Simulation summary

1. clean (0001)-oriented α-Al$_{2}$O$_{3}$ surface, surface O atom (bonded to 3 Al, and to C of the adsorbate; level with the adsorbate-free surface's top heavy atom) beside intact adsorbed HCHO, areal coverage of 0.73 per square nanometer: r2SCAN+rVV10 shortest bond length O-Al 1.87 Å, longest bond length O-Al 2.04 Å, bond length O-C (to the adsorbate) 1.54 Å